DFT results

Task: estimate the HSE06 on r2SCAN geometries result for an O atom (bonded to 2 In and 1 Ga; 3.19 Å from the defect) at an O vacancy holding two H (charge 0; as two H on metals; the missing O was bonded to 2 In and 2 Ga; nearest metals Ga at 1.7 Å, Ga at 2.2 Å, In at 2.4 Å, In at 2.4 Å and Zn at 3.6 Å) in amorphous indium gallium zinc oxide with an atomic ratio of In:Ga:Zn = 4:2:3 (remark: such values missed their lab check; a learned potential made the glass).
Answer: NQCC C_Q for ¹⁷O 5.35 MHz